Computed values

[r2SCAN+rVV10] AlIn7Sb8 (F-43m): mean on site force constant (In) = 114 N/m, mean on site force constant (Al) = 113 N/m, mean on site force constant (Sb) = 133 N/m
[r2SCAN meta-GGA] Al6Ca4O12Te (I-43m): mean on site force constant (Ca) = 117 N/m, mean on site force constant (Al) = 482 N/m, mean on site force constant (O) = 287 N/m, mean on site force constant (Te) = 61 N/m
[r2SCAN+U] CoIn2O4 (Fd-3m): mean on site force constant (Co) = 147 N/m, mean on site force constant (In) = 286 N/m, mean on site force constant (O) = 181 N/m
[r2SCAN+U+rVV10] F3FeO (P-1): mean on site force constant (Fe) = 327 N/m, mean on site force constant (O) = 414 N/m, mean on site force constant (F) = 133 N/m
[r2SCAN meta-GGA] BiO8V2Y (I-4m2): mean on site force constant (Y) = 185 N/m, mean on site force constant (Bi) = 154 N/m, mean on site force constant (V) = 788 N/m, mean on site force constant (O) = 225 N/m
[r2SCAN meta-GGA] AuF6Li (R-3): mean on site force constant (Li) = 40 N/m, mean on site force constant (Au) = 999 N/m, mean on site force constant (F) = 165 N/m
[r2SCAN+rVV10] Au2F8Sn (P-1): mean on site force constant (Au) = 397 N/m, mean on site force constant (Sn) = 525 N/m, mean on site force constant (F) = 149 N/m
[r2SCAN meta-GGA] ZnSO4·H2O (C2/c): mean on site force constant (Zn) = 141 N/m, mean on site force constant (H) = 248 N/m, mean on site force constant (S) = 1235 N/m, mean on site force constant (O) = 405 N/m
[r2SCAN meta-GGA] Ba6F34Mg11 (P-1): mean on site force constant (Ba) = 101 N/m, mean on site force constant (Mg) = 210 N/m, mean on site force constant (F) = 106 N/m
[r2SCAN meta-GGA] La4N2SSe2 (C2/m): mean on site force constant (La) = 150 N/m, mean on site force constant (N) = 152 N/m, mean on site force constant (Se) = 56 N/m, mean on site force constant (S) = 101 N/m
[r2SCAN meta-GGA] GdLu3S6 (P21/m): mean on site force constant (Gd) = 112 N/m, mean on site force constant (Lu) = 141 N/m, mean on site force constant (S) = 117 N/m
[r2SCAN+rVV10] ErP2Se6Tl (P21): mean on site force constant (Tl) = 27 N/m, mean on site force constant (Er) = 101 N/m, mean on site force constant (P) = 297 N/m, mean on site force constant (Se) = 120 N/m